Computed values

| compound | space group | case | method | result |
|---|---|---|---|---|
| 3R-MoS2 | - | vanadium incorporated on the Mo sublattice | r²SCAN+rVV10 | Bader charge on V for defect charge state q = -1 1.46 e |
| MgAl2O4 spinel | Fd-3m, #227 | vanadium incorporated on the Al sublattice | DFT (r2SCAN) | Bader charge on V for defect charge state q = +2 2.41 e; Bader charge on V for defect charge state q = +1 2.22 e; Bader charge on V for defect charge state q = 0 1.91 e; Bader charge on V for defect charge state q = -1 1.44 e |